{"formula": "CuAl3In2Se8", "sg": "P-4", "xc": "r²SCAN", "average electron effective mass [m_e]": 0.19}
{"formula": "MnFe2Pt", "sg": "I-4m2", "xc": "LDA", "remark": "not the ground state; doubtful; without LO-TO splitting", "ω_max(Γ) [cm⁻¹]": 263}
{"formula": "RbCrTeO6", "sg": "P312", "case": "pressure: 5 GPa", "xc": "PBEsol0", "calculated Eg [eV]": 3.24}
{"formula": "AsInS2", "sg": "R3m", "xc": "HSE06", "calculated Eg [eV]": 1.15}
{"formula": "Sr2TeSe2", "sg": "I4/mmm", "case": "pressure: 3 GPa", "xc": "LAK", "reciprocal of the direction-averaged inverse hole effective mass [m_e]": 0.558}
{"formula": "AtIBr2", "sg": "Cmc21", "xc": "optB86b-vdW", "reciprocal of the direction-averaged inverse hole effective mass [m_e]": 1.686}
{"formula": "C6H9N3S2", "sg": "P21", "case": "under biaxial strain of +1.2% in the (001) plane", "xc": "HSE06+D3(BJ)", "calculated minimum vertical band gap [eV]": 2.910, "reciprocal of the direction-averaged inverse hole effective mass [m_e]": 3.103}
{"formula": "GaAlN2", "sg": "P63mc", "xc": "LDA", "remark": "doubtful: it includes the strain energy of another functional's geometry", "ΔEf [eV per atom]": -1.18}
{"formula": "MgCdHg2Te4", "sg": "Pmm2", "xc": "PET-OMAD-S (machine-learned potential)", "Hill-averaged shear modulus GH [GPa]": 9.49, "E_Hill [GPa]": 26.24, "Poisson's ratio (Voigt–Reuss–Hill average)": 0.383, "speed of sound (longitudinal, polycrystalline) [km/s]": 2.804, "polycrystalline transverse sound velocity [km/s]": 1.221, "Debye temperature from elastic constants [K]": 126.5}
{"formula": "YZrGe", "sg": "I4/mmm", "xc": "PET-MAD-S 1.6 (machine-learned potential)", "remark": "without LO-TO splitting", "ω_max(Γ) [cm⁻¹]": 219}
{"formula": "K2SrTa2O7", "sg": "I4/mmm", "case": "-3% uniaxial strain along [110], other dimensions held", "xc": "HSE06", "calculated minimum vertical band gap [eV]": 4.147, "reciprocal of the direction-averaged inverse hole effective mass [m_e]": 1.905, "E_strain [meV atom⁻¹]": 11.17, "tension-positive uniaxial stress [GPa]": -8.508}
{"formula": "CsSrCO3F", "sg": "P-6m2", "case": "(11-20) plane strained biaxially by -3%, remaining dimensions unchanged", "xc": "PET-OMat-S (machine-learned potential)", "E_strain [meV atom⁻¹]": 11.19, "avg. in-plane stress (+ = tension) [GPa]": -3.578}
{"formula": "UGeS", "sg": "I4/mmm", "xc": "PBEsol", "net magnetic moment μ [Bohr magnetons per atom]": 0.56}
{"formula": "HgMgS2", "sg": "R3m", "xc": "vdW-DF", "calculated minimum vertical band gap [eV]": 0.842}
{"formula": "Al7P6Sb", "sg": "Cm", "xc": "r²SCAN", "reciprocal of the direction-averaged inverse hole effective mass [m_e]": 0.358}
{"formula": "Pt5Cu", "sg": "P-62m", "xc": "r²SCAN", "elastic tensor component C33 [GPa]": 338.2, "elastic tensor component C44 [GPa]": 37.62, "Poisson's ratio (Voigt–Reuss–Hill average)": 0.391, "speed of sound (longitudinal, polycrystalline) [km/s]": 4.094, "polycrystalline transverse sound velocity [km/s]": 1.733, "Debye temperature from elastic constants [K]": 237.3}